First-principles data

Formula; Symmetry; Method; Remark; Formation energy [eV per atom]; lab value
In3Al2AsP4; Cm; PBE; -; -0.4; -
Mg8Si3Ge; Pm-3m; PBE+D3; doubtful: it includes the strain energy of another functional's geometry; -0.2; -
Au2AgSn; P-6m2; PBE+D3(BJ); doubtful: it includes the strain energy of another functional's geometry; 0.1; -
MgZnHf4N6I2; I4/mmm; PBEsol; -; -1.2; -
Li2PdO2; Immm; r2SCAN; -; -1.5; -
lithium bismuthate; R-3c; MACE-MPA-0+D3(BJ) (machine-learned potential); -; -1.4; -
Pd3PtS4; Fmmm; PET-OMat-S (machine-learned potential); -; -0.4; -
TeSe; C2; PBEsol+D3(BJ); doubtful: it relaxed to a cell whose proportions differ from the given one's by over 8%; 0.0; -
Pb2CGe; R3m; PBEsol; -; 0.4; -
BiSbTe2Se; R3m; PBE+D3(BJ); -; -0.2; -
VNbO4; Imm2; LAK; doubtful: it includes the strain energy of another functional's geometry; -2.8; -
ZrSnGe4Si2O16; Cm; MACE-MPA-0+D3(BJ) (machine-learned potential); -; -2.3; -
2H-WS2; P63/mmc; r2SCAN; doubtful: it includes the strain energy of another functional's geometry; -0.9; formation enthalpy = -62 kcal/mol, or -0.896 eV/atom (298 K)
Zr3WRu2Si3; Amm2; PET-OMAD-S (machine-learned potential); -; -0.9; -
Sn3Ge6Se4S2Te3; Cm; LDA; doubtful: it includes the strain energy of another functional's geometry; -0.2; -
NiAs-type SnCu; -; PBE; doubtful: it includes the strain energy of another functional's geometry; 0.1; -